Simulation summary

crystal	system	functional	remark	segregation energy at the most stable site, relative to a substitutional site in bulk Mo (negative = favorable segregation) [eV]
Au segregated at the Σ9 (114)[1-10] symmetric tilt grain boundary in bcc Mo	A = 0.84 nm² per solute	r2SCAN	this method missed its lab check	-1.33